A (001)-oriented surface of rocksalt YN (Fm-3m, #225) (slab thickness = 9.7 Å) was studied in RPBE, where its electron affinity equals 2.68 eV. Within PBE+D3(BJ), TiSnS4 (P2/m) is found to have a lattice constant a of 5.569 Å, a lattice constant b of 3.522 Å and a lattice constant c of 6.239 Å. tetragonal Pt2Si was studied in DFT (PBE), where its lattice constant a equals 3.971 Å and its lattice constant c equals 6.006 Å. As measured, Pt2Si (I4/mmm) has a = 3.93, c = 5.91 Å (tetragonal). A neutral H interstitial defect in ordered Mg0.5Cd0.5Se (P3m1, #156) (periodic cell with 36 atoms) was studied in DFT (r2SCAN), where its largest shift of a host atom equals 0.622 Å. A (0001)-oriented film of Co (thickness of about 14 Å, with substitution of the outermost Co by Pd) was studied in DFT (PBE), where its net magnetic moment equals 1.28 μB/atom. Fe2CoRh (Fm-3m) was studied in DFT (LDA), where its density of states within about 0.4 eV of the Fermi level equals 1.055 states/eV per atom, its spin polarisation near the Fermi level equals -52.26 % and its largest spin moment on one atom equals 2.831 μB. A (001)-oriented surface of rocksalt ZrC (Fm-3m, #225) (slab thickness = 9.3 Å) was studied in DFT (LDA), where its density of states within about 0.2 eV of the Fermi level equals 0.182 states/eV per atom. ordered Mg0.25Cd0.25Zn0.5O (P2/m, #10) was studied in DFT (PBEsol), where its density equals 6.517 g/cm³, its mean distance to the nearest neighbour equals 2.153 Å, its mean distance from Mg to its 6 nearest neighbours equals 2.179 Å and its mean distance from Cd to its 6 nearest neighbours equals 2.278 Å. The (11-20) surface of InGaAs2 (P3m1) (6.2 Å film) was studied in DFT (r2SCAN), where its surface energy equals 0.55 J/m2. A (11-20)-oriented surface of Cd2HgS2Se (P3m1, #156) (slab thickness = 8.4 Å) was studied in HSE06+D3(BJ), where its ionization energy equals 6.32 eV. CsTeO4 (I4_1/amd, #141) was studied in PBE+D3(BJ) (remark: doubtful: it includes the strain energy of another functional's geometry), where its formation energy equals -0.86 eV/atom. A neutral Cu interstitial defect in ordered In0.2Ga0.4Al0.4N (R3m, #160) (relative to the pure elements, supercell of 30 atoms) was studied in DFT (PBEsol), where its formation energy equals 4.19 eV.